Calculated properties

formula & space group & system & theory & remark & ideal biaxial strength (estimated at r2SCAN's peak strain) [GPa] \\
\hline
germanium monotelluride & R3m & polar rhombohedral structure, in biaxial tension in (11-20), equal strains in the plane, free along its normal & HSE06 on r2SCAN geometries & not checked against measurements; a rough estimate, from a coarse k-mesh; in r2SCAN an instability sets in before the peak & 3.70 \\